DFT results

## SrGeF (R-3m)
r2SCAN meta-GGA results
ω_max: 348 cm^-1
highest LO phonon frequency at Γ: 347 cm^-1
arithmetic mean of the phonon frequencies: 173 cm^-1
Debye temperature from the mean phonon frequency: 332 K
largest phonon DOS gap: 0 cm^-1
vibrational energy at 0 K: 32.2 meV atom⁻¹

## forsterite (Mg2SiO4) (Pnma)
r2SCAN meta-GGA results
ω_max: 1076 cm^-1
highest LO phonon frequency at Γ: 1076 cm^-1
arithmetic mean of the phonon frequencies: 469 cm^-1
Debye temperature from the mean phonon frequency: 899 K
largest phonon DOS gap: 178 cm^-1
vibrational energy at 0 K: 87.2 meV atom⁻¹
observed: Debye temperature = 767 K (forsterite, from elastic constants)

## ZnSr2Ge2O7 (P-42_1m)
r2SCAN meta-GGA results
ω_max: 863 cm^-1
highest LO phonon frequency at Γ: 863 cm^-1
arithmetic mean of the phonon frequencies: 343 cm^-1
Debye temperature from the mean phonon frequency: 658 K
largest phonon DOS gap: 151 cm^-1
vibrational energy at 0 K: 63.8 meV atom⁻¹

## VF2 (P42/mnm)
r²SCAN+U results
ω_max: 558 cm^-1
highest LO phonon frequency at Γ: 558 cm^-1
arithmetic mean of the phonon frequencies: 289 cm^-1
Debye temperature from the mean phonon frequency: 555 K
largest phonon DOS gap: 0 cm^-1
vibrational energy at 0 K: 53.8 meV atom⁻¹

## CrScN2 (R-3m)
r2SCAN meta-GGA results
ω_max: 698 cm^-1
arithmetic mean of the phonon frequencies: 411 cm^-1
Debye temperature from the mean phonon frequency: 788 K
largest phonon DOS gap: 7 cm^-1
vibrational energy at 0 K: 76.4 meV atom⁻¹
constant-volume specific heat capacity at 298 K: 0.574 J/g·K

## Mg2MoO4 (P4122)
r²SCAN+U results
ω_max: 739 cm^-1
highest LO phonon frequency at Γ: 739 cm^-1
arithmetic mean of the phonon frequencies: 390 cm^-1
Debye temperature from the mean phonon frequency: 748 K
largest phonon DOS gap: 0 cm^-1
vibrational energy at 0 K: 72.5 meV atom⁻¹

## Pu2C3-type Y2C3
r2SCAN meta-GGA results
remark: has imaginary modes; may be too low, without LO-TO splitting
ω_max: 1454 cm^-1

## Sc2Ba2O5 (Pnma)
r2SCAN meta-GGA results
ω_max: 735 cm^-1
highest LO phonon frequency at Γ: 735 cm^-1
arithmetic mean of the phonon frequencies: 285 cm^-1
Debye temperature from the mean phonon frequency: 547 K
largest phonon DOS gap: 10 cm^-1
vibrational energy at 0 K: 53.0 meV atom⁻¹

## IrCa3SrO6 (C2)
r2SCAN meta-GGA results
remark: may be too low, without LO-TO splitting
ω_max: 637 cm^-1

## AlMnSiO5 (Pnnm)
r²SCAN+U results
ω_max: 1056 cm^-1
arithmetic mean of the phonon frequencies: 490 cm^-1
Debye temperature from the mean phonon frequency: 939 K
largest phonon DOS gap: 91 cm^-1
vibrational energy at 0 K: 91.1 meV atom⁻¹
constant-volume specific heat capacity at 298 K: 0.677 J/g·K

## wolframite-type MoNiO4
r²SCAN+U results
ω_max: 888 cm^-1
highest LO phonon frequency at Γ: 876 cm^-1

## W2GaLiO8 (P2/c)
r2SCAN meta-GGA results
ω_max: 998 cm^-1
arithmetic mean of the phonon frequencies: 399 cm^-1
Debye temperature from the mean phonon frequency: 766 K
largest phonon DOS gap: 91 cm^-1
vibrational energy at 0 K: 74.3 meV atom⁻¹
constant-volume specific heat capacity at 298 K: 0.381 J/g·K

## MnSr6N5 (P6_3/mcm)
r2SCAN meta-GGA results
ω_max: 714 cm^-1
highest LO phonon frequency at Γ: 712 cm^-1
arithmetic mean of the phonon frequencies: 237 cm^-1
Debye temperature from the mean phonon frequency: 455 K
largest phonon DOS gap: 189 cm^-1
vibrational energy at 0 K: 44.1 meV atom⁻¹

## hexagonal BiNa3 (P6_3/mmc)
r²SCAN+rVV10 results
remark: may be too low, without LO-TO splitting
ω_max: 209 cm^-1

## BiAlCo2Nb2 (I-42d)
r2SCAN meta-GGA results
ω_max: 358 cm^-1
arithmetic mean of the phonon frequencies: 210 cm^-1
Debye temperature from the mean phonon frequency: 403 K
largest phonon DOS gap: 0 cm^-1
vibrational energy at 0 K: 39.0 meV atom⁻¹
constant-volume specific heat capacity at 298 K: 0.252 J/g·K

## SnCd2SiP4 (I-4)
r2SCAN meta-GGA results
ω_max: 472 cm^-1
highest LO phonon frequency at Γ: 472 cm^-1
arithmetic mean of the phonon frequencies: 231 cm^-1
Debye temperature from the mean phonon frequency: 443 K
largest phonon DOS gap: 71 cm^-1
vibrational energy at 0 K: 43.0 meV atom⁻¹

## BaAg2S2 (I4/mmm)
r2SCAN meta-GGA results
ω_max: 266 cm^-1
arithmetic mean of the phonon frequencies: 118 cm^-1
Debye temperature from the mean phonon frequency: 226 K
largest phonon DOS gap: 0 cm^-1
vibrational energy at 0 K: 21.9 meV atom⁻¹
constant-volume specific heat capacity at 298 K: 0.289 J/g·K

## TiU2S5 (Pnma)
r2SCAN meta-GGA results
remark: has imaginary modes; may be too low, without LO-TO splitting
ω_max: 345 cm^-1

## rock-salt MnSe
r2SCAN meta-GGA results
ω_max: 231 cm^-1
highest LO phonon frequency at Γ: 231 cm^-1
arithmetic mean of the phonon frequencies: 126 cm^-1
Debye temperature from the mean phonon frequency: 242 K
largest phonon DOS gap: 0 cm^-1
vibrational energy at 0 K: 23.4 meV atom⁻¹
observed: Debye temperature = 360 K (cubic)

## CrRhBr6 (C2)
r²SCAN+U+rVV10 results
ω_max: 289 cm^-1
highest LO phonon frequency at Γ: 287 cm^-1
arithmetic mean of the phonon frequencies: 153 cm^-1
Debye temperature from the mean phonon frequency: 293 K
largest phonon DOS gap: 39 cm^-1
vibrational energy at 0 K: 28.4 meV atom⁻¹

## Ca3Te2Se (Immm)
r²SCAN+rVV10 results
ω_max: 243 cm^-1
highest LO phonon frequency at Γ: 243 cm^-1
arithmetic mean of the phonon frequencies: 134 cm^-1
Debye temperature from the mean phonon frequency: 257 K
largest phonon DOS gap: 0 cm^-1
vibrational energy at 0 K: 24.9 meV atom⁻¹

## TaAlO4 (I4_1md)
r2SCAN meta-GGA results
ω_max: 891 cm^-1
arithmetic mean of the phonon frequencies: 420 cm^-1
Debye temperature from the mean phonon frequency: 806 K
largest phonon DOS gap: 30 cm^-1
vibrational energy at 0 K: 78.2 meV atom⁻¹
constant-volume specific heat capacity at 298 K: 0.389 J/g·K

## Li3LaBi2 (P-3m1)
r2SCAN meta-GGA results
ω_max: 363 cm^-1
highest LO phonon frequency at Γ: 349 cm^-1
arithmetic mean of the phonon frequencies: 176 cm^-1
Debye temperature from the mean phonon frequency: 337 K
largest phonon DOS gap: 39 cm^-1
vibrational energy at 0 K: 32.7 meV atom⁻¹

## Na4HgAs2 (R-3m)
r²SCAN+rVV10 results
ω_max: 259 cm^-1
highest LO phonon frequency at Γ: 259 cm^-1
arithmetic mean of the phonon frequencies: 129 cm^-1
Debye temperature from the mean phonon frequency: 248 K
largest phonon DOS gap: 8 cm^-1
vibrational energy at 0 K: 24.1 meV atom⁻¹